Calculations on Cu on Zn's site in Cu2ZnGeTe4 in I-4 with r2SCAN+rVV10 with HSE06 band edges yield a (-/0) thermodynamic transition level above the valence band edge of 0.02 eV and a (-/0) thermodynamic transition level below the conduction band edge of 0.53 eV.